DFT results

KLaSiS4 [P21/m, monoclinic] by r²SCAN with spin–orbit coupling => valence spin splitting 0.00 meV, valence spin splitting coefficient α 0.00 eV Å, conduction spin splitting 0.00 meV, conduction spin splitting coefficient α 0.00 eV Å